Simulation summary

1. RhSnS [P2$_{1}$/c, monoclinic], (010) facet, terminated by SnS over Rh: DFT (r2SCAN) average surface stress (f$_{xx}$ + f$_{yy}$)/2 (positive in tension) -0.1 N/m